formula, space group, case, method, remark, result
AlB5N6, P-62m, at 0.5 GPa, PBE+D3(BJ), -, cell length a 4.525 Å; cell parameter along the c axis 6.329 Å; density 2.442 g cm⁻³; avg. NN distance r_NN 1.486 Å; minimum first-shell distance around B 1.411 Å; largest B–ligand distance in the first coordination shell 1.509 Å
TiSnS2Se2, P3m1, -, rev-vdW-DF2, -, average volume per atom 22.6 Å3/atom
Sn2GeTe3, P-3m1, -2% biaxial strain in the (11-20) plane, DFT-r2SCAN, -, mean in-plane stress σ_∥ (positive = tensile) -1.755 GPa
Cd3HgTe4, P-43m, +1% biaxial strain in the (001) plane, BLYP, -, average volume per atom 39.3 Å3/atom
V2Ni, Fm-3m, at 3 GPa, DFT-PBE, without LO-TO splitting, maximum zone-center phonon frequency (no LO-TO splitting) 234 cm⁻¹
BiNbTe4, P-6m2, -, PBE+D3(BJ), -, density 8.075 g cm⁻³; avg. NN distance r_NN 2.964 Å; cell length a 3.671 Å; cell parameter along the c axis 14.31 Å; average distance from the Te site to its 3 nearest neighbors 2.964 Å
HfZrS4, R-3m, -, DFT-PBE, -, formation energy from the elements -1.38 eV per atom
W3Al, Immm, +3.6% uniaxial strain along [001], PET-OMAD-S (machine-learned potential), -, average volume per atom 15.6 Å3/atom